First-principles data

## BaRhO6I [P312], +2.25% shear strain between [11-20] and [0001]
r2SCAN results
energy relative to the unstrained cell: 0.840 meV/atom
shear stress: 0.767 GPa

## Sr2SSe [P4/mmm], -1.5% biaxial strain in the (110) plane
PET-OMat-S+D3(BJ) (machine-learned potential) results
energy relative to the unstrained cell: 5.260 meV/atom
mean in-plane stress, positive in tension: -2.068 GPa

## In2Ga2NSb3 [P3m1], +2.4% shear strain between [11-20] and [0001]
PET-MAD-S 1.6 (machine-learned potential) results
energy relative to the unstrained cell: 1.067 meV/atom
shear stress: 0.533 GPa

## Hf3Al2B4 [R32], -0.8% axial strain in the [1-100] direction
PET-OMAD-S (machine-learned potential) results
energy relative to the unstrained cell: 0.653 meV/atom
uniaxial stress, positive in tension: -2.165 GPa

## LiCuHfBr6 [R3], +1.5% shear strain between [1-100] and [0001]
PET-OMat-S+D3(BJ) (machine-learned potential) results
energy relative to the unstrained cell: 0.115 meV/atom
shear stress: 0.090 GPa

## NbRh3 [Pm-3m], -3% biaxial strain in the (110) plane
PET-OMat-S (machine-learned potential) results
energy relative to the unstrained cell: 44.22 meV/atom
mean in-plane stress, positive in tension: -16.59 GPa

## Ba3Sr4O7 [Immm], -1.2% uniaxial strain along [001]
PBEsol results
energy relative to the unstrained cell: 0.976 meV/atom
uniaxial stress, positive in tension: -1.412 GPa

## wurtz-stannite MgCu2SiSe4, [010]–[100] shear strain: +2.25%
PBEsol results
energy relative to the unstrained cell: 0.737 meV/atom
shear stress: 0.486 GPa

## Cd3HgTe4 [R3m], +1.5% uniaxial strain along [1-100]
r2SCAN results
energy relative to the unstrained cell: 0.980 meV/atom
uniaxial stress, positive in tension: 0.601 GPa

## MgPt2In [I4/mmm], biaxial ε_∥ = -1.5%, (001) plane
SevenNet-l3i5 (machine-learned potential) results
energy relative to the unstrained cell: 3.863 meV/atom
mean in-plane stress, positive in tension: -2.590 GPa

## wurtzite GaAs [P63mc], +3% biaxial strain in the (11-20) plane
r²SCAN+D3(BJ)-ATM results
energy relative to the unstrained cell: 20.11 meV/atom
mean in-plane stress, positive in tension: 4.589 GPa

## HgZn2SeTe2 [Imm2], +1% uniaxial strain along [010]
PBEsol results
energy relative to the unstrained cell: 0.500 meV/atom
uniaxial stress, positive in tension: 0.570 GPa

## ordered Sn0.5Ge0.25Si0.25 [P3m1], biaxial ε_∥ = +1.5%, (11-20) plane
PET-OMAD-S (machine-learned potential) results
energy relative to the unstrained cell: 3.351 meV/atom
mean in-plane stress, positive in tension: 1.311 GPa

## Mg2Zn2S3Se [P3m1], +2% axial strain along [11-20] at fixed cross-section
LDA results
energy relative to the unstrained cell: 2.534 meV/atom
uniaxial stress, positive in tension: 1.977 GPa

## Sc2CF2 [R-3m], +2.25% biaxial strain in the (0001) plane, other dimensions held
rVV10 results
energy relative to the unstrained cell: 12.14 meV/atom
mean in-plane stress, positive in tension: 6.223 GPa

## AlB2N3 [P3m1], +0.5% axial strain in the [11-20] direction
PBEsol results
energy relative to the unstrained cell: 0.270 meV/atom
uniaxial stress, positive in tension: 2.437 GPa

## ordered Mg0.5Zn0.5Te [P-4m2], biaxial ε_∥ = -2.25%, (001) plane
PBEsol results
energy relative to the unstrained cell: 5.008 meV/atom
mean in-plane stress, positive in tension: -1.198 GPa

## Ga3Al2P3Sb2 [Imm2], biaxial ε_∥ = -1%, (001) plane
PBEsol results
energy relative to the unstrained cell: 1.633 meV/atom
mean in-plane stress, positive in tension: -1.138 GPa

## MgCd2Hg2Te5 [R3m], +2% biaxial strain in the (0001) plane, other dimensions held
PET-OMat-S+D3(BJ) (machine-learned potential) results
energy relative to the unstrained cell: 7.540 meV/atom
mean in-plane stress, positive in tension: 1.665 GPa

## W2ZnO4 [Fd-3m], biaxially strained by -2.25% in the (111) plane, cell otherwise fixed
PET-MAD-S 1.6 (machine-learned potential) results
energy relative to the unstrained cell: 16.48 meV/atom
mean in-plane stress, positive in tension: -11.06 GPa

## LaNiBi [F-43m], +2.4% shear strain between [001] and [110]
PET-OMat-S (machine-learned potential) results
energy relative to the unstrained cell: 1.162 meV/atom
shear stress: 0.607 GPa

## Al3P2Sb [P3m1], -0.8% axial strain in the [11-20] direction
PBEsol results
energy relative to the unstrained cell: 0.500 meV/atom
uniaxial stress, positive in tension: -0.839 GPa

## zinc-blende ZnS [F-43m], +1% biaxial strain in the (110) plane
MS-PBEl results
energy relative to the unstrained cell: 2.197 meV/atom
mean in-plane stress, positive in tension: 1.725 GPa

## tetragonal YNbO4 [I41/a], -0.75% axial strain in the [001] direction
PBEsol results
energy relative to the unstrained cell: 0.408 meV/atom
uniaxial stress, positive in tension: -1.444 GPa